{"formula": "pristine (111) facet of Cu", "case": "ordered monolayer of the sulfonic acid C6H6O3S (R-SO3H → RSO3* + ½ H2, R = phenyl)", "xc": "optB88-vdW on rev-vdW-DF2 geometries", "remark": "this kind of calculation missed its lab check", "packing density with the lowest energy per molecule among 3.64, 4.55 and 5.21 [molecules/nm²]": 4.55}
{"formula": "clean monoclinic HfO2(001)", "case": "ordered monolayer of the phosphonic acid C4H11O3P (R-PO(OH)2 → RPO3H* + H*, R = butyl, H* on a surface anion)", "xc": "BEEF-vdW on rev-vdW-DF2 geometries", "remark": "this kind of calculation missed its lab check; at one density or more, includes a rearrangement of the surface; at one density or more, protons moved, so the layer isn't quite the equation's product", "surface coverage giving the lowest energy per molecule, out of 2.53 and 3.79 [molecules/nm²]": 2.53}